DFT results

[GGA-PBEsol] PtTeSe4, neutral Se vacancy (next to 2 Pt and 1 Te) in a sheet, 36-atom simulation cell: computed max. energy gap near EF = 0.275 eV, computed energy of the lowest unoccupied state relative to the highest occupied state = 0.272 eV
[PBE0] La3FeO6 (Cmc2_1), N replacing O (site 3 of 4), N doping level: 8.33% (remark: doubtful): computed max. energy gap near EF = 2.735 eV
[HSE06@PBE] Ga2Al4P3As3 (Pm): computed max. energy gap near EF = 1.960 eV, computed energy of the lowest unoccupied state relative to the highest occupied state = 1.960 eV
[AM05] LiNbO3-type ZnTiO3 (R3c): computed max. energy gap near EF = 2.877 eV, computed energy of the lowest unoccupied state relative to the highest occupied state = 2.877 eV [expt.: ZnTiO3 (R-3): band gap 3.1 eV]
[DD-r2SCANH] BaNiO3 (P63mc): computed max. energy gap near EF = 3.534 eV, computed energy of the lowest unoccupied state relative to the highest occupied state = 3.534 eV
[HISS] SrBi2O4 (C2/m), Pd replacing Bi (site 2 of 2), Pd doping level: 25% (remark: doubtful): computed max. energy gap near EF = 1.431 eV
[r²SCAN] YHSe2, neutral Se vacancy (3-fold site) in a sheet, 32-atom simulation cell: computed max. energy gap near EF = 2.256 eV, computed energy of the lowest unoccupied state relative to the highest occupied state = 2.256 eV
[evGW0@r2SCAN] 2H-WSe2, Pt replacing W, 1-in-8 replacement: computed max. energy gap near EF = 0.626 eV, computed energy of the lowest unoccupied state relative to the highest occupied state = 0.626 eV [expt.: undoped WSe2 (2H, P63/mmc): band gap 1.2 eV (bulk, indirect)]